Simulation summary

monoclinic HfO2 in P21/c, Ba on Hf's site next to Ta on Hf's site, charge 0, spin 1/2, about C1 symmetry, nucleus: O with 2 Hf at 2.00 to 2.06 Å, 1 O at 2.04 Å and 1 Ba at 2.45 Å, 2.04 Å from the atom with the most spin | r2SCAN on HSE06 geometries (remark: this charge is never the stable one) | quadrupole coupling eQVzz/h of ¹⁷O -5.93 MHz | net spin on the atom (in its Voronoi cell) 0.419 electrons